Simulation summary

crystal; space group; system; method; remark; result
Al1 B8 Ga1 Lu2; No. 38; -; DFT-PBEsol; -; "aggregate shear-wave velocity V_S 4.144 km s⁻¹; θ_D^el 637.7 K"
Ba1 Mn2 P2; -; film, in (101) orientation,, about 7 Å thick, with Sb for the outermost P; RPBE; -; calculated electronic band gap 0.00 eV
zinc-blende copper(I) chloride (110); No. 216; 5.6 Å film; DFT-HSE06; -; valence band maximum below the vacuum level 6.59 eV
Ga3 In2 Sb5; No. 160; -; DFT-PBEsol; doubtful; average DOS within approximately ±0.2 eV of the Fermi level 0.029 states/eV per atom